Simulation summary

trigonal Na2Ba2Ir2O9 [P-3m1] by DFT (r2SCAN) → formation energy -1.70 eV per atom
monoclinic ordered Rb0.5Li0.5F [C2/c] by an optimally tuned hybrid with spin-orbit coupling → calculated band gap 12.02 eV
cotunnite-type ZrO2 [Pnma] by r2SCAN+rVV10 → theoretical density 6.80 g/cc, energy above the lowest-energy combination of other phases 64 meV/atom, energy of cohesion 7.63 eV per atom; vs experimental value: ZrO2 (phase not stated): density 6.1 g/cm³ (ceramic, approximate value), cohesive energy 7.7 eV per atom (heat of atomization, solid oxide)
orthorhombic CsRbPd [Pnma] by hybrid DFT (HSE06) → calculated direct gap E_g^dir 1.16 eV